{"formula": "interfacial Te migration in Si(001)/SiO₂ (model A, path O-Si⁴⁺-O, site 29, Si-O-Si angles 148°, 165°)", "xc": "PET-MAD (a learned potential)", "formation energy E_f relative to the atom in bulk crystalline Si [eV]": 1.38, "hopping barrier [eV]": 3.25}